DFT results

PBEsol predicts that Al6Cu2NiPt (space group P3m1) has a cell volume per atom of 14.7 Å^3/atom.